{"compound": "SrMo2N2", "space_group": "P-3m1", "method": "DFT-PBEsol", "net spin moment [μB per atom]": 0.00}
{"compound": "CuPSe", "space_group": "C2221", "method": "DFT-r2SCAN", "heat of formation [eV atom⁻¹]": -0.15}